DFT results

| Compound | System | Functional | Remark | Quadrupole coupling C_Q of ¹¹⁵In [MHz] |
|---|---|---|---|---|
| amorphous 2:1:3 indium-gallium-zinc oxide | In atom (bonded to 6 O; 2.82 Å from the defect) at interstitial H (charge -1; as a hydroxyl; nearest metals Zn at 2.4 Å, Ga at 2.4 Å, In at 2.6 Å, In at 2.8 Å and Zn at 3.0 Å) | LAK on r2SCAN geometries | such values missed their lab check, which had only other elements; a learned potential made the glass; metals trap two of the electrons, and in HSE06 such forms are almost never as stable as charge +1 | 156 |
| amorphous In-Ga-O with In:Ga = 1:2 | In atom (bonded to 6 O; to 5 O without the defect; 2.01 Å from the defect) at an O vacancy with two H 3.5 and 4.1 Å away (charge 0; as two H on metals; the missing O was bonded to 1 In and 2 Ga; the metals nearest to the vacant site are Ga at 2.0 Å, In at 2.0 Å, Ga at 2.3 Å, In at 3.0 Å and In at 3.5 Å) | LAK on r2SCAN geometries | such values missed their lab check, which had only other elements; a learned potential made the glass | -257 |